| Formula | System | Functional | Remark | Result |
|---|---|---|---|---|
| O/TiN(111) (1 ML in bulk-continuation N sites, 1/3 of the O present as OH) | O atom (bonded to 3 Ti of the surface) of reacted O3 (split into O (on Ti) and O2 (on Ti)), coverage 1.08 per nm² | r2SCAN+rVV10 | an idealized termination; other products may be lower | min. O-Ti bond length (to surface) 1.83 Å; longest O–Ti(surf) bond length 2.05 Å; height relative to the topmost heavy atom of the surface before adsorption 0.0 Å |
| hydroxylated anatase TiO2(001) surface (4.7 terminal OH/nm²) | surface O atom (bonded to 3 Ti; 1.9 Å below the surface's top heavy atom; one of 9 alike) | r2SCAN+rVV10 | the real surface's full reconstruction is left out | O-Ti bond length (min) 1.94 Å; O-Ti bond length (max) 2.00 Å |